Simulation summary

PBEsol + dilute-defect thermodynamics run on cubic LaAl2 (space group Fd-3m), Al-rich by 0.2 at.% (remark: the same calculation in r2SCAN missed its lab check on diffusion in compounds; a lower path may exist) finished: total effective activation energy Q for diffusion by La_i at 300 °C, sum of interstitial formation and migration terms = 6.58 eV